## In7As4Sb3 [R3, rhombohedral]
r²SCAN+SOC results
remark: doubtful: it includes the strain energy of another functional's geometry
formation energy per atom: -0.3 eV atom⁻¹